{"compound": "CH3C(C)CHC(C)CH2* on Ru(0001)", "method": "r2SCAN+rVV10//rev-vdW-DF2", "remark": "the same calculation in rev-vdW-DF2 missed its lab check", "formation energy with CH4(g) and H2(g) as reference states [eV]": 5.95}